Computed values

The (0001) face of niobium selenide (Nb3Se4) (No. 176) (d_slab = 5.1 Å) was studied in r2SCAN, where its mean distance to the nearest neighbour equals 2.549 Å, its distance between the film's outermost nuclei equals 4.042 Å and its shortest distance between two atoms equals 2.506 Å.
Within r2SCAN, the (110) surface of AuSn4Sb2 (C2/m) (7.9 Å film) is found to have a mean distance to the nearest neighbour of 2.758 Å, a distance between the film's outermost nuclei of 7.571 Å and a shortest distance between two atoms of 2.705 Å.
AlGa5P4As2(010) (No. 8) (d_slab = 11.7 Å) was studied in HSE06, where its mean distance to the nearest neighbour equals 2.362 Å, its distance between the film's outermost nuclei equals 10.41 Å and its shortest distance between two atoms equals 2.324 Å.
intermetallic NbNi2(001) (No. 139) (d_slab = 11.7 Å) was studied in r2SCAN, where its mean distance to the nearest neighbour equals 2.558 Å, its distance between the film's outermost nuclei equals 10.27 Å and its shortest distance between two atoms equals 2.549 Å.
Within r2SCAN, intermetallic Au5Ag2Cu(100) (No. 139) (d_slab = 6.0 Å) is found to have a mean distance to the nearest neighbour of 2.796 Å, a distance between the film's outermost nuclei of 4.160 Å and a shortest distance between two atoms of 2.716 Å.
intermetallic MgY2(110) (No. 123) (d_slab = 5.2 Å) was studied in r2SCAN, where its mean distance to the nearest neighbour equals 3.234 Å, its distance between the film's outermost nuclei equals 2.944 Å and its shortest distance between two atoms equals 3.190 Å.
intermetallic NbPd2(010) (No. 71) (d_slab = 5.9 Å) was studied in r2SCAN, where its mean distance to the nearest neighbour equals 2.754 Å, its distance between the film's outermost nuclei equals 3.947 Å and its shortest distance between two atoms equals 2.717 Å.
The (100) surface of Tm2Ni2Al (Immm) (4.1 Å film) was studied in PBEsol, where its mean distance to the nearest neighbour equals 2.470 Å, its distance between the film's outermost nuclei equals 2.563 Å and its shortest distance between two atoms equals 2.277 Å.